Calculated properties

Within r²SCAN+rVV10, RbHoS2 (0001) [R-3m] on a MgO (100) [Fm-3m] substrate is found to have a W_sep of 0.146 J/m2, a shortest distance across the interface of 3.75 Å and a dipole-induced potential shift at the interface of -0.0639 eV.
a 4H SiC (11-20)/BN (100) [F-43m] stack was studied in r²SCAN+rVV10 with HSE06 band edges, where its band offset VBM(SiC) − VBM(BN) equals 0.211 eV and its band offset CBM(SiC) − CBM(BN) equals -2.44 eV.
WC-type VN in P-6m2 was studied in DFT (r2SCAN), where its reaction exothermicity with solid nickel equals 0.00 eV per Ni atom and its first-step nickel uptake by weight of starting material equals 0.0 %.
Within r²SCAN+rVV10, Sr2Si (100) [Pnma] on a LaAlO3 (110) [Pm-3m] substrate is found to have a W_sep of 0.951 J/m2, a shortest distance across the interface of 2.33 Å and a dipole-induced potential shift at the interface of -0.554 eV.